First-principles data

the reaction O3* → O2* + O* on Ru(0001) precovered with 2.9 PF3 per nm², 1.02 nm² cell
functional: harmonic transition-state theory on optB88-vdW//rev-vdW-DF2
remark: the same calculation in rev-vdW-DF2 missed its lab check on clean surfaces' barriers; an adsorbed state may be short-lived; no saddle was found on the path
log10 of the backward rate constant in site⁻¹ s⁻¹ at 300 °C and unit coverages: -41.3

surface step BH3* + F* → BH2* + HF* on an Rh(111) slab carrying 11.9 preadsorbed F atoms per nm², slab area 1.01 × 10⁻¹⁴ cm² per cell
functional: harmonic transition-state theory on rev-vdW-DF2
remark: this method missed its lab check on clean surfaces' barriers; an adsorbed state may be short-lived; only an estimate, as no saddle converged
log10 of the backward rate constant in site⁻¹ s⁻¹ at 300 °C and unit coverages: -8.5